crystal  system  method  remark  energy of the separated products relative to the separated reactants [eV]
AlN(101̄0) surface terminated by one NH₂ per top-layer Al and one H per top-layer N  reaction N-AlEt2* + NH2 → N-AlEt(NH2)* + Et (ligand's substitution by a radical; following N-H* + AlEt3 → N-AlEt2* + C2H6; the grafted Al is bonded to one N and one NH2 of the surface), 0.93 nm² cell  RPBE//r²SCAN+rVV10  not checked against measurements  -1.71